Computed values

| formula | space group | case | functional | remark | hole mass (harmonic mean over directions) [m_e] |
|---|---|---|---|---|---|
| SnO2 | P3121 | +1% biaxial strain in the (10-10) plane, other dimensions held | GGA-PBE | doubtful | 4.253 |
| BaPbHf<sub>2</sub>O<sub>6</sub> | Pmm2, no. 25 | - | PBE+U | doubtful | 1.516 |
| Ca<sub>2</sub>Mg<sub>4</sub>SbBi<sub>3</sub> | Cm, no. 8 | - | GGA-PBE | - | 0.127 |
| AlBN<sub>2</sub> | R3m, no. 160 | +1% isotropic strain within the (0001) plane | GGA-PBE | doubtful | 0.684 |